First-principles data

CuS$_2$F in C222$_1$
functional: DFT (PBEsol)
ρ: 3.995 g/cm3
average nearest-neighbor distance: 1.971 angstrom
b lattice parameter: 7.374 angstrom
S-site bond distance averaged over the first neighbor shell: 1.942 angstrom

strontium hafnium zirconium phosphide Sr$_2$HfZrP$_4$ in Imma
functional: r2SCAN meta-GGA
ρ: 5.208 g/cm3
average nearest-neighbor distance: 2.738 angstrom
a-axis length: 7.886 angstrom
b lattice parameter: 11.35 angstrom
unit-cell edge length c: 8.106 angstrom

Sc2PdSb3 in P-4m2
functional: r2SCAN meta-GGA
ρ: 6.822 g/cm3
average nearest-neighbor distance: 2.922 angstrom
a-axis length: 3.925 angstrom
unit-cell edge length c: 8.874 angstrom
average Sc-site bond length (9 nearest neighbors): 3.024 angstrom

Ga2In4P5As in P3m1
functional: DFT (PBEsol)
ρ: 4.765 g/cm3
average nearest-neighbor distance: 2.469 angstrom
a-axis length: 4.077 angstrom
unit-cell edge length c: 20.06 angstrom
average In-site bond length (4 nearest neighbors): 2.533 angstrom

Rh$_2$CoAl$_3$ intermetallic in Cmmm
functional: r2SCAN meta-GGA
ρ: 7.591 g/cm3
average nearest-neighbor distance: 2.504 angstrom
a-axis length: 4.144 angstrom
b lattice parameter: 12.41 angstrom
unit-cell edge length c: 2.940 angstrom
average Rh-site bond length (14 nearest neighbors): 2.717 angstrom

SrMnWO6 in P312
functional: r2SCAN meta-GGA
ρ: 5.827 g/cm3
average nearest-neighbor distance: 1.973 angstrom
a-axis length: 5.087 angstrom
unit-cell edge length c: 5.371 angstrom
average Sr-site bond length (6 nearest neighbors): 2.532 angstrom

Hf4ZrMn5 in P4/mmm, spins alternating (100) planes
functional: DFT (PBEsol)
ρ: 11.81 g/cm3
average nearest-neighbor distance: 2.699 angstrom

V2Pt3S5Se5 in P3m1
functional: r2SCAN+D3(BJ)
ρ: 6.977 g/cm3
average nearest-neighbor distance: 2.445 angstrom
a-axis length: 3.546 angstrom
unit-cell edge length c: 27.16 angstrom
average V-site bond length (6 nearest neighbors): 2.469 angstrom